Computed values

orthorhombic PdPtS2 (#53), at 300 K by r²SCAN => κph ∥ a 39 W/m-K, lattice thermal conductivity κl in the b direction 40 W/m-K, κL,c 43 W/m-K
monoclinic BaMnP2O7 (#14), at 600 K by r2SCAN+U => phonon frequency below which 50% of the heat is carried 41 cm-1, phonon frequency below which 90% of the heat is carried 206 cm-1